With PBEsol, we obtain for TiOs in Pm-3m (using the HfOs cell parameters) a ⟨d_NN⟩ of 2.788 angstrom and a mean distance between the titanium site and the 8 closest atoms of 2.788 angstrom.